DFT results

Crystal & Symmetry & Theory & Result \\
\hline
LuHS & P4/nmm, #129 & r2SCAN+D4 & net spin moment 0.00 Bohr magnetons per atom \\
Tl$_{2}$Ba$_{2}$O$_{5}$ & Pnma, #62 & r²SCAN & computed band-gap energy 0.78 eV \\
DyMg$_{4}$CuAg$_{4}$ & P4mm, #99 & a learned potential, Reuss's bound at 300 K, on a structure that the potential relaxed and DFT didn't & K$_{R}$ (300 K, MLIP) 60.6 GPa \\
Sr$_{3}$W$_{2}$O$_{9}$ & R$\bar{3}$c, #167 & HSE06 & computed band-gap energy 4.95 eV \\
ZnAl$_{2}$S$_{4}$ & I$\bar{4}$, #82 & r2SCAN, harmonic & lowest optical phonon frequency ω$_{opt}$(Γ) in r2SCAN (< 0 if imaginary) 120 cm-1; highest Γ-point phonon frequency without LO-TO splitting (r2SCAN) 449 cm-1; lowest cell-doubling phonon frequency (r2SCAN, negative if imaginary) 73 cm-1; softest unstable phonon frequency calculated with the r2SCAN functional (negative, or 0 if there is none) 0 cm-1; highest phonon frequency calculated with r2SCAN 503 cm-1; mean vibrational frequency from the r²SCAN functional 269 cm-1 \\
Ti$_{2}$RuIr & Fm$\bar{3}$m, #225 & a calculation of the electrons' pair interaction (RPA screening on LDA's bands, with Morel-Anderson retardation) & renormalized Coulomb parameter μ* at a phonon frequency of 25 meV 0.13 \\
Tl$_{2}$MgHfS$_{4}$ & C2/c, #15 & HSE06 & computed E$_{g}$^dir 1.69 eV \\
MgHfOs$_{2}$ & Fm$\bar{3}$m, #225 & r²SCAN & net spin moment 0.00 Bohr magnetons per atom \\